Simulation summary

BiCoSe [No. 198] by r2SCAN with HSE06 band edges -> p type limit above valence band -0.06 eV, n type limit below conduction band -0.25 eV
BaAl2O(BO3)2 [No. 155] by r2SCAN with HSE06 band edges (remark: only lower bounds) -> p type limit above valence band 1.67 eV, n type limit below conduction band 0.58 eV
lanthanum(III) sulfide (La2S3) [No. 62] by r2SCAN+rVV10 with HSE06 band edges -> p type limit above valence band 0.16 eV, n type limit below conduction band -1.38 eV
dibarium silicide (Ba2Si) [No. 62] by r2SCAN with HSE06 band edges -> p type limit above valence band -0.13 eV, n type limit below conduction band -0.81 eV
In3GaO6 [No. 148] by r2SCAN with HSE06 band edges -> p type limit above valence band 1.10 eV, n type limit below conduction band -1.77 eV
α-dimagnesium tricarbide by r2SCAN with HSE06 band edges -> p type limit above valence band 0.43 eV, n type limit below conduction band -0.34 eV